{"formula": "Al2Co3Mn", "sg": "No. 164", "case": "[0001] axis strained by +3%, remaining dimensions unchanged", "xc": "r2SCAN", "net magnetic moment μ [μ_B/atom]": 0.7}
{"formula": "GaCoRbF6", "sg": "No. 163", "xc": "PBEsol", "net magnetic moment μ [μ_B/atom]": 0.3}
{"formula": "CrCu2GeSe4", "sg": "No. 121", "xc": "r2SCAN", "net magnetic moment μ [μ_B/atom]": 0.5}
{"formula": "PdFeS2", "sg": "No. 187", "case": "-1% axial strain in the [0001] direction", "xc": "LDA", "net magnetic moment μ [μ_B/atom]": 0.0}